First-principles data

When Sr5N2S2 (C2/m) is calculated with PET-OMAD-S (machine-learned potential), the Hill shear modulus is 25.81 GPa, the Hill-averaged Young's modulus is 66.11 GPa, the Poisson's ratio νH in the Hill approximation is 0.281, the longitudinal sound speed in the polycrystalline material is 4.600 km/s, the shear sound speed (polycrystalline) is 2.540 km/s and the Debye temperature from elastic constants is 290.3 K.
We ran TM on Nb_V in L12 VPt3 (1/8 substitution) (remark: doubtful: it includes the strain energy of another functional's geometry) and found that its energy of substitution is -0.62 eV.
We ran MACE-MPA-0 (machine-learned potential) on ZnCdSe4 (P21/c, #14) and found that its shear sound speed (polycrystalline) is 1.837 km/s and its Debye temperature from elastic constants is 213.4 K.
We ran r2SCAN on the (010) surface of PtPdTe2Se2 (Pc, #7) (thickness t = 6.5 Å) and found that its calculated smallest direct gap is 0.986 eV.